Computed values

Compound; System; Theory; Remark; Result
amorphous SiO2 film surface with an areal OH density of 4.1/nm²; "reaction O-H* + Ru(EtCp)2 → O-Ru(EtCp)* + EtCpH (Ru(EtCp)2 = bis(ethylcyclopentadienyl)ruthenium) at a full inhibitor layer of tris(dimethylamino)(methyl)silane (bound by SiMe(NMe2)3 + H* → SiC5H15N2* + C2H7N; 1.4 per nm²), less one molecule per cell,, 1.45 nm² cell, gas at 10 Pa"; transition-state theory on rev-vdW-DF2//r²SCAN+rVV10; "not checked against measurements; one patch of a glass that a learned potential made; the slab has a lower form; with estimated vibrations"; "log10 of the site-normalized net reaction rate in s⁻¹ at 250 °C, with competing channels neglected -12.0; log10 of the site-normalized net reaction rate in s⁻¹ at 350 °C, with competing channels neglected -9.9"
bare (0001) face of cobalt; "reaction MoCl5 → MoCl5* (between the inhibitors) at a full inhibitor layer of ethanol (bound by EtOH → C2H5O* + ½ H2; 5.4 per nm²), 1.47 nm² cell, gas at 10 Pa"; transition-state theory on optB88-vdW//r²SCAN+rVV10; "not checked against measurements; from a constrained structure, not a true saddle; its electronic state is in doubt; the adsorbed precursor is ionized, so this holds only at about one per cell; the inhibitors move aside, over an unknown barrier; the product can fall back, so it assumes a further step that takes 1 s; the top may be a constrained point on the way into the layer; with estimated vibrations"; "log10 of the site-normalized net reaction rate in s⁻¹ at 250 °C, with competing channels neglected -5.1; log10 of the site-normalized net reaction rate in s⁻¹ at 400 °C, with competing channels neglected -5.1; log10 of the site-normalized net reaction rate in s⁻¹ at 550 °C, with competing channels neglected -6.7"
bare (110) face of tungsten; "reaction HfI4 → HfI3* + I* at a full inhibitor layer of bis(dimethylamino)dimethylsilane (bound by SiMe2(NMe2)2 → SiC4H12N* + C2H6N*; 1.3 per nm²), 1.48 nm² cell, gas at 10 Pa"; transition-state theory on r²SCAN+rVV10; "not checked against measurements; from a constrained structure, not a true saddle; the inhibitors move aside, over an unknown barrier; the rate leaves out the wait in a deeper state, so may be far too fast; the top may be a constrained point on the way into the layer; with estimated vibrations"; "log10 of the site-normalized net reaction rate in s⁻¹ at 250 °C, with competing channels neglected -6.2; log10 of the site-normalized net reaction rate in s⁻¹ at 350 °C, with competing channels neglected -5.5"
amorphous HfO2 film surface with an areal OH density of 6.7/nm²; "reaction [C3H4F3S]* + HfCl4 → Cl* + [C3H4F3S]HfCl3 at a full inhibitor layer of CF3C2H4SH (bound by CF3C2H4SH + OH* → C3H4SF3* + H2O; 3.3 per nm²), 1.19 nm² cell, gas at 10 Pa"; transition-state theory on HSE06-D3(BJ)//r²SCAN+rVV10; "not checked against measurements; from a constrained structure, not a true saddle; in the adsorbed product the ligand only bridges to the surface; one patch of a glass that a learned potential made; the constraint may raise the top; the products lie above the transition state; the separated products may be too high; with estimated vibrations"; "log10 of the site-normalized net reaction rate in s⁻¹ at 150 °C, with competing channels neglected 1.1; log10 of the site-normalized net reaction rate in s⁻¹ at 250 °C, with competing channels neglected 3.4; log10 of the site-normalized net reaction rate in s⁻¹ at 350 °C, with competing channels neglected 3.3"